Q: What does r²SCAN give for CaCuF₆ (C2/m) (remark: elastically unstable)?
A: The density is 3.79 g/cm³.

Task: estimate the r2SCAN+rVV10 result for La₈P₃NTe₄ (R-3m).
Answer: mean Bader basin volume (La) 23.3 Å³, mean Bader basin volume (P) 32.0 Å³, mean Bader basin volume (N) 20.8 Å³ and mean Bader basin volume (Te) 41.0 Å³

Task: estimate the r²SCAN result for antiperovskite Dy₃AlC.
Answer: absorption of a small sphere in water (400 to 700 nm) 11 μm²/μm³ and absorption of a small sphere in water (700 to 1350 nm) 4.9 μm²/μm³

Q: What does r2SCAN+rVV10 give for KBiHgS₃ (P2₁/m)?
A: The distance to the next valence band is 0.00 eV.

Task: estimate the r²SCAN result for LaSc(BO3)2 (R-3).
Answer: distance to the next valence band 0.19 eV

Task: estimate the r²SCAN result for Ca₂Pd₃Cu (R-3m).
Answer: energy of formation -0.63 eV per atom

Q: What does r²SCAN give for Ce₂Ni₅Zn₂ (R-3m)?
A: The reflectance (450 nm) is 57 %, the reflectance (550 nm) is 60 %, the reflectance (633 nm) is 63 % and the reflectance (650 nm) is 63 %.

Task: estimate the r²SCAN result for HfZr2Pd5 (Pbam).
Answer: plasma frequency 3.05 eV, rms Fermi velocity 3.16 ×10⁵ m/s, resistivity times mean free path 17.9 ×10⁻¹⁶ Ω m², lowest plasma frequency 2.75 eV, highest plasma frequency 3.20 eV and resistivity times mean free path along best axis 15.6 ×10⁻¹⁶ Ω m²

Task: estimate the r²SCAN result for PdPtCuGa (F-43m).
Answer: interband ε2 (3 eV) 8.3 and interband ε2 (5 eV) 6.6

Task: estimate the r2SCAN+U+rVV10 result for (NH₄)₂MnF₆ (P6₃mc).
Answer: mean Bader charge (N) -1.13 e, mean Bader charge (H) 0.51 e, mean Bader charge (Mn) 2.26 e and mean Bader charge (F) -0.68 e

Q: What does r2SCAN+rVV10 give for LaMnInSe₃ (Pnma)?
A: The electrons per atom (filled shells, La 5d) is 1.8, the electrons per atom (filled shells, La 4f) is 0.2, the band centre from the valence band top (filled shells, La 4f) is -1.68 eV, the electrons per atom (filled shells, Mn 3d) is 5.3, the band centre from the valence band top (filled shells, Mn 3d) is -3.03 eV and the electrons per atom (filled shells, In 5s) is 1.9.

Q: What does r²SCAN give for KNa2LiH4 (Cmcm)?
A: The energy above hull is 18 meV/atom, the cohesive energy is 2.06 eV/atom and the density is 1.35 g/cm³.